compound & system & functional & remark & result \\
\hline
α-cristobalite SiO2(101) with 4.9 single silanols per nm² & surface O atom (bonded to Si, and to Hf of the adsorbate; 0.2 Å above the adsorbate-free surface's top heavy atom) beside the adsorbed product of the step O-Hf(MeCp)2(OMe)* + H2S → O-Hf(MeCp)2(SH)* + MeOH (earlier: Hf(MeCp)2Me(OMe) binds at O-H and loses Me as CH4), coverage 0.61 per nm² & r²SCAN on r²SCAN+rVV10 geometries & the product may have lower forms & Bader charge of O (ground state) -1.46 e; Bader charge of O (with the core hole, counting its charge) -0.84 e \\
baddeleyite-type HfO₂ & C_{O}–Hᵢ, O site (4 × Hf, 2.14–2.25 Å), q = -1 & DFT-r2SCAN & - & Bader charge of O (one atom 4.7 Å from the defect's centre) -1.30 e \\